harmonic transition-state theory on RPBE//rev-vdW-DF2 run on reaction RuCp2* → Ru(Cp)* + (Cp)* on Ru(0001) precovered with 3.8 NH per nm², slab area 1.59 × 10⁻¹⁴ cm² per cell (remark: the saddle is mainly another motion than the bond's breaking; may be too fast, as any rise to the separated fragments isn't counted; the reactant is unbound in this method, so this means little) finished: log10 of the forward rate constant in s⁻¹ (200 °C) = -12.0, log10 of the forward rate constant in s⁻¹ (300 °C) = -7.7, log10 of the forward rate constant in s⁻¹ (400 °C) = -4.7
harmonic transition-state theory on r2SCAN+rVV10//rev-vdW-DF2 run on bond scission in SiH2Cl* yielding SiH2* + Cl* on hexagonal MoSi2(10-11) terminated by Si atoms (remark: the same calculation in rev-vdW-DF2 missed its lab check on barriers; a pose with a barely broken bond is lower; the path may rise further; only an estimate, as no saddle converged) finished: log10 of the forward rate constant in s⁻¹ (200 °C) = 11.8, log10 of the forward rate constant in s⁻¹ (300 °C) = 11.8, log10 of the forward rate constant in s⁻¹ (400 °C) = 11.9
r²SCAN run on Ga-Zn-O in the amorphous phase (Ga:Zn at. ratio 1:5), Zn atom (bonded to 3 O; to 4 O without the defect; 3.90 Å from the defect) at an O vacancy (charge 0; the missing O was bonded to 4 Zn; nearest metals Zn at 1.5 Å, Zn at 1.6 Å, Zn at 2.3 Å, Zn at 2.4 Å and Zn at 3.6 Å) (remark: such values missed their lab check; a learned potential made the glass) finished: quadrupole coupling C_Q of ⁶⁷Zn = 45.2 MHz, field-gradient asymmetry η = 0.59
PBEsol on r2SCAN+rVV10 geometries run on perovskite SrTiO3 with 1 Zr for Ti in 4 formula units, (001) film clamped to the lattice of SrRuO3, space group P4, pseudocubic axes a ≤ b (remark: this method missed its lab check; functionals give different space groups; for one orientation of the dopants) finished: optical permittivity along a = 5.74, optical permittivity along b = 5.74, optical permittivity along c = 5.50
rev-vdW-DF2 run on single Si adatom on clean TiN(100) (remark: not checked against measurements) finished: adsorption energy from the free atom (negative if bound) = -4.047 eV
r2SCAN+rVV10 run on one Cu atom on free-standing pristine monolayer 1T-HfS2 (remark: not checked against measurements; may not be converged) finished: barrier to pass through the sheet from where it lands = 2.74 eV
PBEsol + Boltzmann transport with a constant relaxation time run on RhBi3 (Pnma), r2SCAN structure, axes b < a < c (remark: the same calculation in r2SCAN missed its lab check on Hall coefficients for a constant mean free path; without dispersion, so weakly bound layers or chains may lie too far apart; the mean Hall coefficient's sign depends on the scattering that is assumed; so anisotropic that a polycrystal's value can lie far from the mean) finished: ordinary weak-field Hall coefficient at 295 K (negative if electron-like) (field along a) = -1.91 ×10⁻¹⁰ m³/C, ordinary weak-field Hall coefficient at 295 K (negative if electron-like) (field along b) = 0.775 ×10⁻¹⁰ m³/C, ordinary weak-field Hall coefficient at 295 K (negative if electron-like) (field along c) = 1.96 ×10⁻¹⁰ m³/C, ordinary weak-field Hall coefficient at 295 K (negative if electron-like) (averaged over directions) = 0.275 ×10⁻¹⁰ m³/C
harmonic transition-state theory on optB88-vdW//rev-vdW-DF2 run on the reaction MoHCp(CO)3* + O* → MoH(cyclo[CCHCHCHCH])(CO)3* + OH* on Mo(110) (remark: the same calculation in rev-vdW-DF2 missed its lab check on barriers; a much lower path may exist) finished: log10 of the forward rate constant in s⁻¹ (200 °C, per site at unit coverages) = -17.1, log10 of the forward rate constant in s⁻¹ (300 °C, per site at unit coverages) = -11.7, log10 of the forward rate constant in s⁻¹ (400 °C, per site at unit coverages) = -7.8, log10 of the backward rate constant in s⁻¹ (300 °C, per site at unit coverages) = -3.6
r²SCAN run on amorphous indium gallium zinc oxide with an atomic ratio of In:Ga:Zn = 1:3:2, O atom (bonded to 2 Ga and 1 Zn at 1.88 to 2.04 Å), melt-quench model no. 5, without defects (remark: such values missed their lab check; a learned potential made the glass) finished: quadrupole coupling C_Q of ¹⁷O = 3.14 MHz, field-gradient asymmetry η = 0.48
r²SCAN run on hexagonal AlNTi2 (P63/mmc, hexagonal), one H atom captured by the Ti monovacancy, H coordinated by 1 Al and 2 Ti (remark: rough, from a coarse k-mesh) finished: relaxation volume = 0.4 Å³
ωB97M-V/SMD//B3LYP-D4 with 12 explicit outer waters run on reaction [Fe(NH3)(H2O)5]²⁺ + NH3 ⇌ [Fe(NH3)2(H2O)4]²⁺ + H2O in aqueous solution (remark: this method missed its lab check; the method's mean absolute error on like measurements is 1.8 log units) finished: log10 of the binding constant at 25 °C = 2.7, standard Gibbs energy of reaction at 25 °C = -15.6 kJ/mol
RPBE at r2SCAN's lattice run on quartz (silicon dioxide) (P3221, trigonal), K(i)–C(O) complex, C1 geometry, q = 0 finished: mean distance from C to 3 Si neighbours (for the defect's C) = 1.836 Å